1. free-standing (100) slab of antipolar orthorhombic (Pbca) HfO2 with 6 cation layers, indices for (a, b, c) = (10.0, 5.2, 5.0) Å, 4 H2O(ads) per 26 Å² on each side: HSE06 on r2SCAN+rVV10 geometries (remark: not checked against measurements; some molecules are loosely bound and turn easily; sensitive to the arrangement of H; the k-mesh can miss a band edge) mean ionization potential (IP) of the top and bottom surfaces 8.64 eV, EA (average of both surfaces) 2.58 eV, calculated VBM–CBM gap (counting any surface states) 6.1 eV
2. a free-standing (100) film of 6 cation layers cut from monoclinic (P21/c) Hf0.5Zr0.5O2, Hf and Zr in alternate planes, with 1 × (3 O replaced by 2 N) on each face per 27 Å² cell: HSE06 on r2SCAN+rVV10 geometries (remark: this method missed its lab check; the k-mesh can miss a band edge) ionisation energy from the bulk band edge (mean of both faces) 6.54 eV
3. free-standing (211) slab of antipolar orthorhombic (Pbca) ZrO2 with 5 cation layers, indexed using lattice parameters 10.1, 5.3 and 5.1 Å, applied biaxial strain of -1.5%, nothing adsorbed: one-shot HSE06 on r2SCAN+rVV10 orbitals and geometries (remark: this method missed its lab check; the k-mesh can miss a band edge) ionisation energy from the bulk band edge (mean of both faces) 8.30 eV